tetragonal MoLi2SiO5 (P4/nmm), NM calculation; DFT-r2SCAN; modulus of rigidity 56 GPa; Young's modulus 143 GPa